First-principles data

compound & system & method & remark & net spin moment [Bohr magnetons per atom] \\
\hline
dittmarite-type KH2MnPO5 & (100) face, slab thickness = 5.7 Å & mTASK & not the ground state & 0.50 \\